Within r2SCAN+rVV10, a Si atom (in H2ISi; bonded to 2 H and I, and to As of the surface) of reacted SiH2I2 (split into H2ISi (on As) and I (on Ga)) on clean GaAs(110) surface (coverage = 0.74/nm2) (remark: other products may be lower) is found to have a smallest bond length d(Si–H) of 1.48 angstrom, a longest Si–H bond of 1.49 angstrom, a bonded Si–I distance of 2.49 angstrom, a distance from adsorbate Si to the bonded surface As atom of 2.33 angstrom and a height h above the top non-H atom of the adsorbate-free slab of 1.4 angstrom. Within r2SCAN+rVV10, a Si atom (bonded to 2 H and N, and to 2 O of the surface) of intact adsorbed SiH3(NMe2) on hydroxylated monoclinic HfO2 (-111) facet with 2.3 terminal OH and 2.3 μ-OH groups per nm² (coverage = 0.76/nm2) is found to have a smallest bond length d(Si–H) of 1.51 angstrom, a longest Si–H bond of 1.59 angstrom, a bonded Si–N distance of 1.86 angstrom, a shortest Si–O_surf bond distance of 1.80 angstrom, a longest Si–O bond length to the surface of 1.82 angstrom and a height h above the top non-H atom of the adsorbate-free slab of 0.3 angstrom.